Simulation summary

* As3 Ga2 In3 P2 (Imm2, no. 44): DFT (r2SCAN) volume per atom 25.0 Å^3/atom
* BiTe (Fm-3m): rev-vdW-DF2 (remark: doubtful) mean Fermi speed 11.77 10⁵ m/s